{"formula": "Rb2LaSmO4", "sg": "P2/m, #10", "xc": "r²SCAN shifted to the HSE06 gap", "remark": "4f levels left out", "photon energy at which the direct absorption coefficient reaches 1 μm⁻¹ [eV]": 4.90, "calculated absorption onset relative to the band gap [eV]": 0.22, "photon energy at which the direct absorption coefficient reaches 10 μm⁻¹ [eV]": 5.40, "linear absorption coefficient (direct transitions, 589 nm) [per μm]": 0.00, "theoretical maximum power conversion efficiency of a 0.5 μm thick solar cell from direct absorption [%]": 0.0}
{"formula": "Ta2NiB2", "sg": "Immm, #71", "xc": "r²SCAN", "real part of the dielectric function at 633 nm": 2.6, "Im(ε) at 633 nm": 18}
{"formula": "Ca2Au3In", "sg": "Fmmm, #69", "xc": "r²SCAN", "DOS(EF) [per eV per atom]": 0.46}
{"formula": "BaSrAuGe2Si", "sg": "Fmmm, #69", "xc": "r²SCAN", "electronic density of states N(EF) with SO coupling [per eV per atom]": 0.16}